Calculated properties

GGA-PBEsol gives Lu3Mn3Ga2Si in P-6 (AFM stacking of FM (0001) layers) a calculated bandgap energy of 0.00 eV.